Formula; Space group; Case; Method; Remark; Formation enthalpy [eV]
monoclinic MgSn3O4; P21/m; neutral Sn monovacancy (V_Sn) (site 3 of 3), 32-atom supercell, referenced to the pure elements; SevenNet-0+D3(BJ) (machine-learned potential); -; 0.87
trigonal GeSiCSn; P3m1; neutral antisite Ge on the Sn sublattice (Ge_Sn), 36-atom supercell, referenced to the pure elements; AM05; doubtful: it includes the strain energy of another functional's geometry; 0.26